First-principles data

Compound	Symmetry	Theory	Result
trigonal Mo3Nb4Ru2	P-3m1	revTPSS	D(E) averaged from about 0.2 eV below to about 0.2 eV above E_F 0.662 states/eV per atom
SbGaSeTe2	R3m	r2SCAN+D3(BJ)	mean atomic volume 28.1 Å^3/atom
Mn2CoAl	F-43m	DFT-HSE06	highest spin magnetic moment among all atomic sites 3.738 μ_B
cubic Ni2O4Si	Fd-3m	HSEsol	magnetization M 0.57 Bohr magnetons per atom